DFT results

| formula | symmetry | system | method | computed largest energy gap near the Fermi level [eV] | computed ε(lowest unoccupied) − ε(highest occupied) [eV] |
|---|---|---|---|---|---|
| Ga₆P₅As | P2, no. 3 | As_P⁰ defect (site 2 of 3), 24-atom cell | HSE | 2.154 | 2.154 |